Formula; Case; Theory; Remark; Hf 4f core-level shift relative to the same atom in the defect-free structure [eV]; Initial-state part of the defect-induced Hf 4f BE shift (same atom, with vs. without the defect) [eV]; Final-state term of ΔEB(Hf 4f) relative to the same atom in the defect-free model [eV]
(001)-oriented monoclinic HfO₂ on amorphous SiO₂; "Hf atom (bonded to 5 O at 1.92 to 2.18 Å; 2.2 Å from the defect's centre; 1.2 Å into the monoclinic HfO2 from the interface) at an O vacancy (charge +2; 0.7 Å into the monoclinic HfO2 from the interface) in a stack"; PBEsol ΔSCF on HSE06 geometries; "atoms' shifts narrowly missed their lab check; one small model of the interface; the frozen core made Hf's shifts 21% too large in test molecules"; 1.21; 1.21; 0.00